DFT results

r2SCAN+rVV10//rev-vdW-DF2 predicts that Ru(dmbd) adsorbed on Ru(10-15) (dmbd: 2,3-dimethylbutadiene) (remark: the same calculation in rev-vdW-DF2 missed its lab check) has a formation energy, ΔE_form, using solid Ru, CH4 gas and H2 gas as references of 3.50 eV.
r²SCAN predicts that interstitial O in amorphous In-Ga oxide (In:Ga = 1:5) (at a site where it rests at charge 0 as a peroxide ion, with O bonded to Ga at 1.94 Å, Ga at 1.95 Å, and O bonded to Ga at 1.94 Å, Fermi level at the conduction band minimum, against ½O2) (remark: a learned potential made the glass; not checked against measurements, and a related check on crystals missed; a single hole may be bound too weakly; one site in one model) has a formation energy in charge state -1 of 0.24 eV.